Task: estimate the DFT (r2SCAN) result for YZr3Co8 [R3m].
Answer: net magnetization 0.51 T and spin polarization at EF 6 %

Task: estimate the r2SCAN+rVV10 result for PuSbCl6 [R-3].
Answer: net magnetization 0.26 T

Q: What does DFT (r2SCAN) give for V6WFe [Amm2]?
A: The net magnetization is 0.12 T and the spin polarization at EF is -31 %.

Task: estimate the DFT (r2SCAN) result for Sc10Sn3Bi3 [P-62m].
Answer: net magnetization 0.12 T and spin polarization at EF 7 %

Task: estimate the r2SCAN+U result for NiV2(PO4)3 [P-1].
Answer: net magnetization 0.16 T

Task: estimate the r2SCAN+rVV10 result for C6H16Cu2F4N2O6P2 [P21/c].
Answer: net magnetization 0.067 T

Task: estimate the DFT (r2SCAN) result for Ti3Co4In [R-3m].
Answer: net magnetization 0.32 T and spin polarization at EF 100 %

Q: What does r2SCAN+U give for Ca2CoNb2O8 [C2/c]?
A: The net magnetization is 0.22 T.

Q: What does DFT (r2SCAN) give for Tl3NpV2S6 [C2/m]?
A: The net magnetization is 0.34 T and the spin polarization at EF is 100 %.

Q: What does DFT (r2SCAN) give for LaCoNiP2 [I-4m2]?
A: The net magnetization is 0.25 T and the spin polarization at EF is 6 %.

Q: What does r2SCAN+rVV10 give for Tl4Y3NpSe8 [R-3m]?
A: The net magnetization is 0.10 T.

Task: estimate the r2SCAN+rVV10 result for Rb5Te2Br2 [Cmce].
Answer: net magnetization 0.031 T

Q: What does DFT (r2SCAN) give for Ir2FeGa [Fm-3m]?
A: The net magnetization is 0.97 T and the spin polarization at EF is -69 %.

Task: estimate the r2SCAN+rVV10 result for Cs3ScU2Te6 [C2/m].
Answer: net magnetization 0.15 T

Task: estimate the DFT (r2SCAN) result for Na2CrV2Se6 [C2/m].
Answer: net magnetization 0.29 T and spin polarization at EF 95 %

Q: What does r2SCAN+rVV10 give for 6R-tantalum(IV) selenide?
A: The net magnetization is 0.062 T and the spin polarization at EF is -26 %.

Q: What does DFT (r2SCAN) give for RbCuMnSe2S [P21/m]?
A: The net magnetization is 0.25 T and the spin polarization at EF is 78 %.

Q: What does DFT (r2SCAN) give for Sc10In3Sb3 [P-62m]?
A: The net magnetization is 0.038 T and the spin polarization at EF is -12 %.

Task: estimate the DFT (r2SCAN) result for NbNi15Cu4 [P4/mmm].
Answer: net magnetization 0.34 T and spin polarization at EF -55 %

Q: What does DFT (r2SCAN) give for LiNi4Cd [F-43m]?
A: The net magnetization is 0.26 T and the spin polarization at EF is -37 %.

Q: What does DFT (r2SCAN) give for LaNiRhGe2 [I-4m2]?
A: The net magnetization is 0.14 T and the spin polarization at EF is 16 %.

Task: estimate the DFT (r2SCAN) result for cubic Laves phase PuRh2.
Answer: net magnetization 1.06 T and spin polarization at EF 64 %

Task: estimate the DFT (r2SCAN) result for Pd3Au [Imm2].
Answer: net magnetization 0.16 T and spin polarization at EF -65 %

Q: What does DFT (r2SCAN) give for Rb2Al(IO3)6 [R-3]?
A: The net magnetization is 0.020 T and the spin polarization at EF is -16 %.